Calculated properties

[r2SCAN] L10 MnGa [P4/mmm], (110) surface: surface energy per unit area = 1.31 J/m²
[r2SCAN] Ag2 Si2 Sr1(112) [I4/mmm]: surface energy per unit area = 0.89 J/m²
[r2SCAN] C1 Ge1 Nb1 V1(10-12) [P-3m1]: surface energy per unit area = 2.03 J/m²
[LDA] Ga1 Ir1 Ti6(312) [Pm-3]: surface energy per unit area = 2.35 J/m²